compound & symmetry & case & theory & remark & result \\
\hline
B2 LuMg & - & - & r²SCAN & - & DOS near EF (about ±0.4 eV) 0.852 states/eV per atom \\
tetragonal zirconia & - & H(O), site fraction 1/16 & GGA-PBEsol & - & a 3.586 Å; c lattice constant 5.138 Å; avg. dopant–NN distance (2 neighbors) 2.027 Å; per-atom volume change ΔV/V0 -0.744 % \\
ZrHf2GeO8 & Pmm2 & - & r²SCAN & doubtful & ΔHf -3.16 eV per atom \\
(11-20)-oriented α-germanium telluride surface & R3m & 16.9-Å-thick slab & SCAN & - & ionization potential (IP) 4.90 eV \\
Cd3S4Zn & P-42m & neutral Zn(i), referenced to the elemental phases, 32 atoms per supercell, biaxial ε∥ = -0.5% in (001) & GGA-PBEsol & - & defect formation energy 2.15 eV \\
gallium phosphide (GaP) & I-4m2 & Al(Ga), +2.4% (001) epitaxial strain, dopant fraction 1/16 & DFT-LDA & doubtful: it includes the strain energy of another functional's geometry & substitution energy E_sub -0.41 eV \\
(10-11)-oriented IrPd surface & R-3m & 7.1-Å-thick slab & GGA-PBE & - & nearest-neighbor distance averaged over all atoms 2.660 Å; slab thickness between the outermost nuclei 6.487 Å; minimum interatomic distance 2.606 Å \\
Bi2STe2 & R3m & two-dimensional crystal, 1 ML & PBE+D3(BJ) & doubtful & hole effective mass (harmonic mean over directions) 0.676 mₑ \\
(100)-oriented AlGa surface & Aem2 & 18.3-Å-thick slab & GGA-PBE & doubtful & DOS near EF (about ±0.2 eV) 0.198 states/eV per atom \\
(110)-oriented chalcopyrite copper gallium diselenide surface & - & 17.7-Å-thick slab & GGA-PBEsol & - & surface formation energy 0.43 J/m^2 \\
SnPtS2Se2 & Pm & neutral S vacancy (next to 1 Pt and 2 Sn), 24-atom cell & r2SCAN+rVV10 & - & mean radial shift ⟨Δr⟩ of the defect's first neighbours (negative if inward) 0.101 Å; largest displacement of a host atom 0.669 Å \\
lanthanum yttrium oxide (LaYO3) & P3m1 & - & GGA-PBE & - & calculated E_gap 4.08 eV \\
MgZnO2 & P3m1 & neutral Zn vacancy (site 3 of 3), 48-atom cell, from the pure elements & AM05 & doubtful: it includes the strain energy of another functional's geometry & defect formation energy 4.71 eV \\
Bi3SbSeTe5 & Cm & - & GGA-PBE & - & minimum interatomic distance 2.857 Å \\
TiTa2NbAl12 & Pmmm & neutral Nb-on-Al antisite (site 5 of 6), 32-atom cell, from the pure elements & GGA-PBE & - & defect formation energy 0.90 eV \\
(010)-oriented Si2TiZr surface & Pmn21 & 6.7-Å-thick slab & r2SCAN+SOC & doubtful: it includes the strain energy of another functional's geometry & surface formation energy 2.52 J/m^2 \\